cubic Sc2O3 (Ia-3), N on O's site next to Zr on Sc's site, charge 0, C1 symmetry by PBEsol at r2SCAN's lattice -> length of the defect's N-Zr bond 2.028 Å